Computed values

We ran DD-RSH-CAM on gadolinium at the molybdenum position (GdMo) in 2H-MoTe₂ (P6₃/mmc) and found that its d_NN(Gd–Te) at q = 0 is 2.95 Å, its Δr(Gd) from the lattice site, q = 0 is 0.02 Å, its d_NN(Gd–Te) at q = -1 is 2.94 Å, its Δr(Gd) from the lattice site, q = -1 is 0.05 Å, its d_NN(Gd–Te) at q = -2 is 2.93 Å and its Δr(Gd) from the lattice site, q = -2 is 0.01 Å.